Simulation summary

2H-WSe2, H–vacancy defect pair (H(i)–V(W)), 2H polytype, at the measured lattice, charge +1, atom: Se with 1 H at 1.49 Å and 2 W at 2.56 Å, 1.5 Å from the defect by r²SCAN ΔSCF (remark: such values missed their lab check, which had only other elements; the ground state's spin is unsure) -> initial-state part of the Se 3d shift (relative to the perfect crystal) 0.78 eV
diamond cubic Si (space group Fd-3m, No. 227), Te–Se defect pair (Te(Si)–Se(Si)), charge +2, atom: Se with 3 Si at 2.40 Å, part of the defect by r²SCAN ΔSCF (remark: such values missed their lab check, which had only other elements; one k-point can split like atoms by about 0.3 eV) -> initial-state part of the Se 3d shift (relative to Se on Si's site at charge 0) 0.11 eV